{"compound": "hexafluoroacetylacetone (enol) adsorbed on a free monolayer of MoS2", "system": "molecularly adsorbed at 0.72 per nm²", "method": "r2SCAN+rVV10", "shortest nonbonded distance from adsorbate C to surface S [Å]": 3.35}
{"compound": "pyridine adsorbed on a free monolayer of WS2", "system": "coverage 0.72 per nm², intact", "method": "r2SCAN+rVV10", "shortest nonbonded distance from adsorbate C to surface S [Å]": 3.39}